First-principles data

| Compound | System | Theory | Remark | Barrier for the same area of wall without the defect [eV] |
|---|---|---|---|---|
| Mn_Ti–V_O defect dipole at a (100) 180° ferroelectric domain wall in tetragonal BaTiO3 | with a and b clamped to SrTiO3, charge 0, defect at (0.5, 0.5, 0.5) and (0.5, 0.5, 0) of the non-polar parent's cell, one defect per 65 Å² of wall, wall moving held flat | LDA on r2SCAN+rVV10 geometries | not checked against measurements; may not be converged with the cell's length | 0.378 |